r²SCAN+rVV10 gives tetragonal Cs2Hg2CrBr4 (space group I4/mmm, #139) a mean Bader charge (Cs) of 0.84 e, a mean Bader charge (Hg) of -0.04 e, a mean Bader charge (Cr) of 1.21 e and a mean Bader charge (Br) of -0.70 e. r²SCAN shifted to the HSE06 gap gives Sr3MgSi2O8 (space group P-3m1) a refractive index at long wavelengths of 1.72, an electronic permittivity of 2.97, a refractive index at 589 nm of 1.74, a birefringence at long wavelengths of 0.034, a birefringence at 589 nm of 0.035 and a Abbe number of 63. r²SCAN gives cubic Zn2Pt2O7 (space group Fd-3m, #227) a volume of 10.8 Å³/atom. r²SCAN predicts that tetragonal CuGaGeS4 (space group I-4, #82) has a quadrupole coupling size (Ga) of 1.28 MHz, a highest NQR line (Ga) of 0.640 MHz, a field gradient Vzz (Ge) of -0.27 ×10²¹ V/m², a field gradient's asymmetry (Ge) of 0.00, a quadrupole coupling size (Ge) of 1.29 MHz and a highest NQR line (Ge) of 0.215 MHz. r²SCAN gives tetragonal ScZr3Sn2 (space group P-4m2, #115) a mean Bader basin volume (Sc) of 12.7 Å³, a mean Bader basin volume (Zr) of 19.9 Å³ and a mean Bader basin volume (Sn) of 33.3 Å³. r²SCAN predicts that tetragonal ZrTaFeRu (space group P4mm, #99) has a nearest neighbours (Ta–Fe) of 2.65 Å, a nearest neighbours (Ta–Ru) of 2.72 Å and a nearest neighbours (Zr–Fe) of 2.79 Å. r²SCAN+rVV10 gives K3MnPu2S6 (space group C2/m) a magnetisation of 0.54 T and a spin polarisation at Fermi level of 100 %. r²SCAN predicts that cubic Ba6PtIn2O (space group Fm-3m, #225) has a states at the Fermi level per eV per atom of its element (Ba 5d) of 0.42, a states at the Fermi level per eV per atom of its element (Pt 5d) of 0.041, a states at the Fermi level per eV per atom of its element (In 5s) of 0.022, a states at the Fermi level per eV per atom of its element (In 5p) of 1.13 and a states at the Fermi level per eV per atom of its element (O 2p) of 0.011. r²SCAN+rVV10 predicts that tetragonal Sr5Bi3O (space group I4/mcm, #140) has a nearest neighbours (Sr–O) of 2.36 Å and a nearest neighbours (Sr–Bi) of 3.39 Å. r²SCAN gives orthorhombic NpPt (space group Cmcm, #63) a plasma frequency of 4.07 eV, a rms Fermi velocity of 4.55 ×10⁵ m/s, a resistivity times mean free path of 14.3 ×10⁻¹⁶ Ω m², a lowest plasma frequency of 3.49 eV, a highest plasma frequency of 4.63 eV and a resistivity times mean free path along best axis of 10.9 ×10⁻¹⁶ Ω m². r²SCAN gives orthorhombic Hf (space group Fmm2, #42) a net magnetic moment of 0.14 μB/atom. r²SCAN+rVV10 gives orthorhombic In2Bi (space group Cmcm, #63) an interband ε2 (0.5 eV) of 83, an interband ε2 (0.75 eV) of 71, an interband ε2 (1 eV) of 69, an interband ε2 (1.25 eV) of 48, an interband ε2 (1.5 eV) of 33 and an interband ε2 (2 eV) of 28.